formula & space group & case & theory & remark & result & experimental value \\
\hline
LaNiSi & I41md & on the lattice of SmNiSi & HISS & - & average DOS within approximately ±0.2 eV of the Fermi level 0.478 states/eV per atom & - \\
In$_{2}$AlMnSr & P4/mmm & - & PBEsol+SOC & not the ground state; doubtful & average DOS within approximately ±0.2 eV of the Fermi level 0.351 states/eV per atom & - \\
niobium hemicarbide & P$\bar{3}$m1 & under biaxial strain of +2% in the (11$\bar{2}$0) plane & vdW-DF2 & - & average DOS within approximately ±0.2 eV of the Fermi level 0.403 states/eV per atom; average electron speed at the Fermi level 2.818 10⁵ m/s; E$_{strain}$ 14.08 meV atom⁻¹; avg. in-plane stress (+ = tension) 7.440 GPa & - \\
Al$_{3}$LaMg$_{4}$ & P4/mmm & under biaxial strain of -3% in the (100) plane & DFT (LDA) & - & average DOS within approximately ±0.2 eV of the Fermi level 0.347 states/eV per atom; E$_{strain}$ 12.68 meV atom⁻¹; avg. in-plane stress (+ = tension) -3.214 GPa & - \\
FeSe & P63/mmc & - & DFT (LDA) & doubtful: it relaxed to a cell whose proportions differ from the given one's by over 8% & average DOS within approximately ±0.2 eV of the Fermi level 1.211 states/eV per atom; average electron speed at the Fermi level 2.383 10⁵ m/s; maximum spin magnetic moment on a single atom 0.000 μB & - \\
Cu$_{2}$Ru & P$\bar{3}$m1 & same cell size and shape as NiCu$_{2}$ & DFT (r2SCAN) & - & average DOS within approximately ±0.2 eV of the Fermi level 0.699 states/eV per atom; average electron speed at the Fermi level 5.069 10⁵ m/s & - \\
Ni$_{2}$Pd$_{3}$CoFe$_{2}$ & R3m & - & DFT (r2SCAN) & - & average DOS within approximately ±0.2 eV of the Fermi level 0.926 states/eV per atom; spin polarisation in the vicinity of the Fermi level -66.62 %; maximum spin magnetic moment on a single atom 3.142 μB & - \\
D023 InPd$_{3}$ & - & (001)-plane biaxial strain: +1%, cell clamped out of plane & DFT (r2SCAN) & doubtful: the average over energy may be far from the value at the Fermi level itself, and can even change the other way & average DOS within approximately ±0.2 eV of the Fermi level 0.345 states/eV per atom & - \\
Ni8Li & I4/mmm & - & hybrid DFT (HSE06) & - & average DOS within approximately ±0.2 eV of the Fermi level 0.343 states/eV per atom; spin polarisation in the vicinity of the Fermi level -39.28 %; maximum spin magnetic moment on a single atom 0.835 μB & - \\
AlZr$_{3}$N & Cmcm & under biaxial strain of -0.8% in the (010) plane & DFT (r2SCAN) & - & average DOS within approximately ±0.2 eV of the Fermi level 0.539 states/eV per atom; E$_{strain}$ 2.090 meV atom⁻¹; avg. in-plane stress (+ = tension) -2.304 GPa & - \\
La2V2B3 & C2/m & on the lattice of La2V2C3 & vdW-DF & - & average DOS within approximately ±0.2 eV of the Fermi level 0.664 states/eV per atom & - \\
CuCdAs & I4$_{1}$md & - & DFT (r2SCAN) & - & average DOS within approximately ±0.2 eV of the Fermi level 0.290 states/eV per atom & - \\
WN & Pnma & - & hybrid DFT (HSE06) & - & average DOS within approximately ±0.2 eV of the Fermi level 0.277 states/eV per atom; polycrystalline shear modulus in the Voigt-Reuss-Hill approximation 248.9 GPa; Hill Young's modulus E$_{H}$ 616.6 GPa; Poisson's ratio (Voigt–Reuss–Hill average) 0.239; polycrystalline longitudinal elastic wave velocity v$_{l}$ 6.648 km/s; shear sound speed (polycrystalline) 3.894 km/s & WN (phase not stated): Young's modulus 390 GPa (single crystal) \\
Sn$_{3}$Ga$_{5}$ & P4/mmm & - & WC & - & average DOS within approximately ±0.2 eV of the Fermi level 0.464 states/eV per atom & - \\
Rh$_{3}$CaGe$_{2}$ & P6/mmm & - & r2SCAN+SOC & doubtful & average DOS within approximately ±0.2 eV of the Fermi level 0.302 states/eV per atom & - \\
Pt$_{2}$Mg$_{4}$YSr & Amm2 & uniaxial [100] strain of +2%, laterally clamped & DFT-PBEsol & - & average DOS within approximately ±0.2 eV of the Fermi level 0.565 states/eV per atom; E$_{strain}$ 2.472 meV atom⁻¹; σ$_{uniaxial}$ (tensile > 0) 1.701 GPa & - \\
CuPtW$_{6}$ & P4/mmm & - & mTASK & - & average DOS within approximately ±0.2 eV of the Fermi level 0.505 states/eV per atom & - \\
IrCu6 & R-3m & +1% uniaxial strain along [0001] & mBEEF & - & average DOS within approximately ±0.2 eV of the Fermi level 0.393 states/eV per atom & - \\
RuYPO & P4/nmm & - & vdW-DF2 & - & average DOS within approximately ±0.2 eV of the Fermi level 0.291 states/eV per atom & - \\
Pt$_{2}$YSb & P6$_{3}$/mmc & - & DFT-PBEsol & - & average DOS within approximately ±0.2 eV of the Fermi level 0.643 states/eV per atom & - \\
Ga$_{3}$NbHf$_{4}$ & I4/mmm & same cell size and shape as Ti$_{4}$NbGa$_{3}$ & SG4 & - & average DOS within approximately ±0.2 eV of the Fermi level 0.288 states/eV per atom & - \\
HfRh5 & Cmmm & at 2 GPa & DFT-PBEsol & - & average DOS within approximately ±0.2 eV of the Fermi level 1.111 states/eV per atom & - \\
Cu$_{2}$Co$_{5}$ & C2/m & - & N12 & - & average DOS within approximately ±0.2 eV of the Fermi level 1.130 states/eV per atom; spin polarisation in the vicinity of the Fermi level -76.02 %; maximum spin magnetic moment on a single atom 1.582 μB & - \\
Zr3Ni2Cu & Cmmm & - & DFT-PBEsol & - & average DOS within approximately ±0.2 eV of the Fermi level 1.148 states/eV per atom & - \\